{"compound": "V_O+NH near the interface of amorphous HfO₂ on amorphous In₂O₃", "system": "z = 2.4 Å into amorphous In₂O₃, with z = 0 at interface 1", "method": "HISS", "remark": "one site in one model; a metastable level in HSE06; the glass itself may hold the carrier; the passivant doesn't stay bonded at the defect; the same calculation in HSE06 missed its lab check", "(+1/0) charge transition level above the a-In₂O₃ VBM [eV]": 2.31}